We ran PBE on La2Ge2Te (I4/mmm) and found that its net spin moment is 0.00 μB per atom.
When Ac6OsI10 (No. 2) is calculated with r2SCAN+rVV10, the mean atomic volume is 45.3 Å³ per atom.
When rocksalt CaSe (No. 225) is calculated with r2SCAN+rVV10, the mean atomic volume is 25.8 Å³ per atom.
When BaAl2Se2S2 (Cccm) is calculated with HSE06, the mean atomic volume is 27.7 Å³ per atom.
When NaY2TeBr5 (No. 6) is calculated with HSE06, the theoretical smallest direct gap is 2.42 eV.
When MgMnTc2O6 (R3) is calculated with r2SCAN+U, the E_form is -2.06 eV per atom.
When K3Ag2Cu2O8 (No. 2) is calculated with r2SCAN, the E_form is -0.79 eV per atom.
When ZnCo2MnO4 (No. 6) is calculated with r2SCAN+U+rVV10, the theoretical smallest direct gap is 0.76 eV.